{"formula": "molybdenum film growth reaction Mo(PF₃)₆(g) + 6 H₂O₂(g) → Mo(s) + 6 POF₃(g) + 6 H₂O(g)", "xc": "RPBE//rev-vdW-DF2", "remark": "this method missed its lab check, putting depositions too far uphill", "reaction energy without zero-point or thermal corrections [eV]": -20.37, "reaction Gibbs energy at 200 °C with all gaseous species at partial pressures of 1 bar [eV]": -23.85, "reaction Gibbs energy at 300 °C with all gaseous species at partial pressures of 1 bar [eV]": -24.52, "reaction Gibbs energy at 400 °C with all gaseous species at partial pressures of 1 bar [eV]": -25.17}
{"formula": "reaction Ir(acac)3(g) + 6 HCHO(g) → Ir(s) + 9/2 C2H4(g) + 12 CO(g) + 15/2 H2(g)", "case": "acac: acetylacetonate", "xc": "optB88-vdW//rev-vdW-DF2", "remark": "this method missed its lab check, putting depositions too far uphill", "reaction energy without zero-point or thermal corrections [eV]": 11.74, "reaction Gibbs energy at 200 °C with all gaseous species at partial pressures of 1 bar [eV]": -2.25, "reaction Gibbs energy at 300 °C with all gaseous species at partial pressures of 1 bar [eV]": -4.72, "reaction Gibbs energy at 400 °C with all gaseous species at partial pressures of 1 bar [eV]": -7.18}
{"formula": "reaction Rh(hfac)(CO)2(g) + 2 CH3CH2OH(g) → Rh(s) + 2 CH2CO(g) + 3/2 C2H2(g) + 4 CO(g) + 6 HF(g)", "case": "hfac: hexafluoroacetylacetonate", "xc": "optB88-vdW//rev-vdW-DF2", "remark": "this method missed its lab check, putting depositions too far uphill", "reaction energy without zero-point or thermal corrections [eV]": 7.86, "reaction Gibbs energy at 200 °C with all gaseous species at partial pressures of 1 bar [eV]": -0.76, "reaction Gibbs energy at 300 °C with all gaseous species at partial pressures of 1 bar [eV]": -2.37, "reaction Gibbs energy at 400 °C with all gaseous species at partial pressures of 1 bar [eV]": -3.97}
{"formula": "reaction Ru(C2H5)Cp(CO)2(g) + 2/5 chd(g) → Ru(s) + 14/15 C6H6(g) + 19/10 C2H4(g) + 2 CO(g)", "case": "chd: 1,3-cyclohexadiene", "xc": "optB88-vdW//rev-vdW-DF2", "remark": "this method missed its lab check, putting depositions too far uphill", "reaction energy without zero-point or thermal corrections [eV]": 1.97, "reaction Gibbs energy at 200 °C with all gaseous species at partial pressures of 1 bar [eV]": -0.68, "reaction Gibbs energy at 300 °C with all gaseous species at partial pressures of 1 bar [eV]": -1.18, "reaction Gibbs energy at 400 °C with all gaseous species at partial pressures of 1 bar [eV]": -1.67}